Calculated properties

aqueous [V(NH2OH)(H2O)5]³⁺, octahedral, triplet, ligand bound by 1 O on N, protonated at amine N; ligand, in any protonation state: hydroxylamine by B3LYP-D4/C-PCM with 12 explicit outer waters → mean bond length from V to the ligand's O on N 1.910 Å, d_avg(V–OH₂) 2.051 angstrom, number of hydrogen bonds accepted from the solute by outer-shell water molecules 12, total number of HBs accepted from the outer solvating waters 1